Formula; Space group; Functional; Shear modulus [GPa]; Elastic modulus (E) [GPa]
Ra₃GaN₃; P6₃/m, no. 176; DFT (r2SCAN); 16; 42